## S1 Sb2 Se1 Te1 (space group #160), under biaxial strain of -2.25% in the (0001) plane
r²SCAN+rVV10 results
E<sub>strained</sub> − E<sub>unstrained</sub>: 9.064 meV atom⁻¹
mean in-plane normal stress in the tension-positive convention: -2.347 GPa

## wurtzite beryllium oxide, [0001] axis strained uniaxially by -1.6%
Tersoff (force field) results
E<sub>strained</sub> − E<sub>unstrained</sub>: 2.926 meV atom⁻¹
uniaxial stress (tension positive): -7.937 GPa

## Zn<sub>3</sub>Ni<sub>3</sub>Ge<sub>2</sub> (space group Pmm2, orthorhombic), shear strain of +2.25% between the [001] and [010] directions
PET-OMAD-S (machine-learned potential) results
E<sub>strained</sub> − E<sub>unstrained</sub>: 0.941 meV atom⁻¹
τ: 1.063 GPa

## mercurous bromide (space group I4/mmm, tetragonal), [100] axis strained uniaxially by +0.8%
MACE-MPA-0+D3(BJ) (machine-learned potential) results
E<sub>strained</sub> − E<sub>unstrained</sub>: 0.045 meV atom⁻¹
uniaxial stress (tension positive): 0.058 GPa

## AgNa<sub>4</sub>F<sub>3</sub>Br<sub>2</sub> (space group Immm, orthorhombic), [010] axis strained uniaxially by -2%
PBEsol results
E<sub>strained</sub> − E<sub>unstrained</sub>: 1.105 meV atom⁻¹
uniaxial stress (tension positive): -1.000 GPa

## gamma-TaNO, +1.6% (001) biaxial strain
PBEsol results
E<sub>strained</sub> − E<sub>unstrained</sub>: 10.01 meV atom⁻¹
mean in-plane normal stress in the tension-positive convention: 7.572 GPa

## 8H-zinc sulfide, [0001] axis strained uniaxially by -1%
PBE results
E<sub>strained</sub> − E<sub>unstrained</sub>: 0.766 meV atom⁻¹
uniaxial stress (tension positive): -1.125 GPa

## Al<sub>2</sub>Co<sub>4</sub>NbTi (space group P-4m2, tetragonal), +0.5% (001) biaxial strain
PBE results
E<sub>strained</sub> − E<sub>unstrained</sub>: 0.446 meV atom⁻¹
mean in-plane normal stress in the tension-positive convention: 1.292 GPa